With PET-OMat-S (machine-learned potential), we obtain for orthorhombic MnFe3Ge8 (space group C222, No. 21) (ε_[010] = +1%, uniaxial) an energy relative to the unstrained cell of 0.900 meV/atom and a uniaxial stress, positive in tension of 1.956 GPa.
With rev-vdW-DF2, we obtain for β-SnSe (biaxially strained by +0.8% in the (010) plane) an energy relative to the unstrained cell of 1.226 meV/atom and a mean in-plane stress, positive in tension of 0.940 GPa.
With rigid-ion Morse (force field), we obtain for orthorhombic ordered Sn0.25Ge0.25Si0.5O2 (space group Imm2, No. 44) (ε_[010] = +1.5%, uniaxial) an energy relative to the unstrained cell of 2.472 meV/atom and a uniaxial stress, positive in tension of 5.456 GPa.
With GGA-PBEsol, we obtain for trigonal ordered Sn0.875Si0.125 (space group P3m1, No. 156) (biaxially strained by -0.75% in the (10-10) plane) an energy relative to the unstrained cell of 1.024 meV/atom and a mean in-plane stress, positive in tension of -0.686 GPa.
With LDA, we obtain for a two-dimensional structure of AsSbSTe2 (+3.2% in-plane biaxial strain) an energy relative to the unstrained cell of 16.04 meV/atom and a mean in-plane stress, positive in tension of 2.748 N/m.
Calculations on hexagonal ordered AlSe0.5S0.5 (space group P-6m2, No. 187) (biaxially strained by -0.8% in the (0001) plane) with PET-OMat-S+D3(BJ) (machine-learned potential) yield an energy relative to the unstrained cell of 1.170 meV/atom and a mean in-plane stress, positive in tension of -1.043 GPa.
Calculations on K2W3O9 (space group P-3m1) (-1% uniaxial strain along [11-20]) with MACE-MPA-0 (machine-learned potential) yield an energy relative to the unstrained cell of 0.811 meV/atom and a uniaxial stress, positive in tension of -1.945 GPa.
Calculations on hexagonal CdSe (biaxially strained by +1.6% in the (11-20) plane) with GGA-PBEsol yield an energy relative to the unstrained cell of 2.826 meV/atom and a mean in-plane stress, positive in tension of 1.145 GPa.
Calculations on trigonal ordered In0.5Al0.5N (space group P3m1, No. 156) (biaxially strained by +2% in the (11-20) plane) with GGA-PBE yield an energy relative to the unstrained cell of 9.940 meV/atom and a mean in-plane stress, positive in tension of 5.869 GPa.
With SevenNet-l3i5+D3(BJ) (machine-learned potential), we obtain for tetragonal Zr3GeO8 (space group I-42m, No. 121) (ε_[100] = +0.5%, uniaxial) an energy relative to the unstrained cell of 0.149 meV/atom and a uniaxial stress, positive in tension of 0.942 GPa.
With PET-OMat-S (machine-learned potential), we obtain for cubic Te (space group Pm-3m, No. 221) (strained +1.5% in shear between [110] and [001]) an energy relative to the unstrained cell of 0.186 meV/atom and a shear stress of 0.139 GPa.
Calculations on orthorhombic ordered Mg0.5Zn0.5Se0.5Te0.5 (space group Pmm2, No. 25) (biaxially strained by +1% in the (001) plane) with PBEsol+U yield an energy relative to the unstrained cell of 0.811 meV/atom and a mean in-plane stress, positive in tension of 0.514 GPa.
With SevenNet-l3i5 (machine-learned potential), we obtain for α′-Ag3In (space group Pm-3m) (+1.5% biaxial strain in the (110) plane, other dimensions held) an energy relative to the unstrained cell of 4.047 meV/atom and a mean in-plane stress, positive in tension of 2.162 GPa.
Calculations on orthorhombic YScNi2Ga10 (space group Pmmm, No. 47) (strained +1.5% in shear between [100] and [001]) with MACE-MPA-0 (machine-learned potential) yield an energy relative to the unstrained cell of 0.482 meV/atom and a shear stress of 0.603 GPa.
With PET-MAD-S 1.6 (machine-learned potential), we obtain for Ga5N2P2As (space group R3m) (+1% uniaxial strain along [0001]) an energy relative to the unstrained cell of 0.947 meV/atom and a uniaxial stress, positive in tension of 1.842 GPa.
With GFN1-xTB (tight binding), we obtain for tetragonal ordered Zr0.25Ti0.75Se2 (space group P-4m2, No. 115) (+2% biaxial strain parallel to (100), zero out-of-plane strain) an energy relative to the unstrained cell of 5.230 meV/atom and a mean in-plane stress, positive in tension of 1.844 GPa.
With PET-OMAD-S (machine-learned potential), we obtain for tetragonal ordered Hf0.75Zr0.25O2 (space group P-4m2, No. 115) (biaxially strained by -2.4% in the (001) plane) an energy relative to the unstrained cell of 23.33 meV/atom and a mean in-plane stress, positive in tension of -14.87 GPa.
Calculations on monoclinic Pb3Cd2Se5 (space group C2/m, No. 12) (biaxially strained by -1% in the (001) plane) with MACE-MPA-0 (machine-learned potential) yield an energy relative to the unstrained cell of 1.480 meV/atom and a mean in-plane stress, positive in tension of -0.870 GPa.
Calculations on tetragonal Sr2AgO4 (space group I4/mmm, No. 139) (ε_[100] = +0.5%, uniaxial) with GGA-PBE yield an energy relative to the unstrained cell of 0.163 meV/atom and a uniaxial stress, positive in tension of 0.883 GPa.
Calculations on hexagonal CoAg (space group P-6m2, No. 187) (biaxially strained by -2% in the (11-20) plane) with EAM (force field) yield an energy relative to the unstrained cell of 6.694 meV/atom and a mean in-plane stress, positive in tension of -3.639 GPa.
With LDA, we obtain for trigonal SnGeSi4 (space group P3m1, No. 156) (ε_[1-100] = +1.5%, uniaxial) an energy relative to the unstrained cell of 2.130 meV/atom and a uniaxial stress, positive in tension of 2.072 GPa.
With LDA, we obtain for wurtzite CuI (space group P63mc) (+3% uniaxial strain along [0001], other dimensions held) an energy relative to the unstrained cell of 6.984 meV/atom and a uniaxial stress, positive in tension of 2.859 GPa.
With EAM (force field), we obtain for cubic Fe5Mo3 (space group Im-3m, No. 229) (biaxially strained by +1.2% in the (111) plane) an energy relative to the unstrained cell of 4.433 meV/atom and a mean in-plane stress, positive in tension of 4.457 GPa.
Calculations on KNaH2S2 (space group Pm) (-1.5% biaxial strain in the (001) plane) with GGA-PBE yield an energy relative to the unstrained cell of 0.522 meV/atom and a mean in-plane stress, positive in tension of -0.269 GPa.
Calculations on In4BP5 (space group Cm) (-1% biaxial strain in the (001) plane) with PET-OMAD-S (machine-learned potential) yield an energy relative to the unstrained cell of 1.620 meV/atom and a mean in-plane stress, positive in tension of -1.207 GPa.
With MACE-MPA-0 (machine-learned potential), we obtain for Mn6InGaN2 (space group P4/mmm) (-4.5% biaxial strain in the (001) plane, other dimensions held) an energy relative to the unstrained cell of 49.75 meV/atom and a mean in-plane stress, positive in tension of -17.70 GPa.
Calculations on orthorhombic SiO2 (space group Ima2, No. 46) (biaxially strained by -2.4% in the (001) plane) with PET-MAD-S 1.6+D3(BJ) (machine-learned potential) yield an energy relative to the unstrained cell of 7.357 meV/atom and a mean in-plane stress, positive in tension of -2.761 GPa.
Calculations on monoclinic Ti2SiO6 (space group C2, No. 5) (uniaxial [001] strain of -3%, laterally clamped) with rigid-ion Morse (force field) yield an energy relative to the unstrained cell of 1.924 meV/atom and a uniaxial stress, positive in tension of -1.290 GPa.
With PBE+D4, we obtain for a two-dimensional structure of CaZnCl4 (+3% in-plane biaxial strain) an energy relative to the unstrained cell of 9.139 meV/atom and a mean in-plane stress, positive in tension of 1.108 N/m.
With PET-OMAD-S+D3(BJ) (machine-learned potential), we obtain for Pb2ScNbO6 (space group Amm2) (+1.5% uniaxial strain along [100], other dimensions held) an energy relative to the unstrained cell of 2.178 meV/atom and a uniaxial stress, positive in tension of 3.383 GPa.
With GGA-PBEsol, we obtain for monoclinic Ge2Sb2SeTe4 (space group Cm, No. 8) (+1.6% biaxial strain parallel to (001), zero out-of-plane strain) an energy relative to the unstrained cell of 4.607 meV/atom and a mean in-plane stress, positive in tension of 1.645 GPa.
With Stillinger-Weber (force field), we obtain for HgCd2S2Se (space group P3m1) (+1.5% shear strain between [0001] and [11-20]) an energy relative to the unstrained cell of 0.529 meV/atom and a shear stress of 0.434 GPa.